derived from diffusion Monte Carlo on cohesion (with LDA's fixed nodes) and from the RPA on formation and cohesion (on r2SCAN's orbitals) gives hexagonal antiperovskite Ba3SbN a shortfall of the RPA's cohesive energy of 0.04 eV per atom.
DFT (r2SCAN) predicts that the (100) surface of MnFeGa in Pnma has a work function of 4.10 eV.
DFT (r2SCAN) predicts that cubic AsTe in Fm-3m, cubic has a density of 6.55 g/cm³, an energy above competing phases of 152 meV/atom, a cohesive energy of 2.42 eV/atom and a states at Fermi level of 0.48 per eV per atom.
DFT (r2SCAN) gives hexagonal Ni3ScGe2 in P63/mmc, hexagonal a density of 7.52 g/cm³, an energy above competing phases of 52 meV/atom, a cohesive energy of 4.81 eV/atom and a states at Fermi level of 0.60 per eV per atom.
DFT (r2SCAN) gives C15 GdFe2 in Fd-3m a shear modulus of 28 GPa and a Young's modulus of 77 GPa.
hybrid DFT (HSE06) predicts that monoclinic Zn4Cu2Sr9O14 in C2/m, monoclinic has a computed least direct gap of 3.67 eV, a density of 5.19 g/cm³ and an energy above competing phases of -12 meV/atom.
DFT (r2SCAN) gives orthorhombic BiSn2Ba2 in Cmmm, orthorhombic a volume of 37.0 Å³ per atom.
r2SCAN+U gives V9O22 in P-1 a volume of 12.3 Å³ per atom.
DFT (r2SCAN) predicts that trigonal Ir2Ba4O9 in P321, trigonal has a density of 7.15 g/cm³, an energy above competing phases of 0 meV/atom and a cohesive energy of 5.30 eV/atom.
PBEsol+DMFT at 600 K with U = 8 eV, paramagnetic gives tetragonal WV2O6 in P42/mnm, tetragonal (u: 8.0, double counting: following, bands: pbesol, kelvin: 600) a paramagnet's gap by DMFT of 1.1 eV, a paramagnet's largest lasting local moment along one axis by DMFT of 1.92 μB and a largest instantaneous local moment along one axis by DMFT of 2.15 μB.
DFT (r2SCAN) gives cubic Zn4Ni4Sr3 in I-43m, cubic a bulk modulus of 68 GPa.
DFT (r2SCAN) gives rhombohedral VAgI3 in R-3, rhombohedral (remark: the magnetic order is undecided) a magnetic moment of 0.60 μB per atom.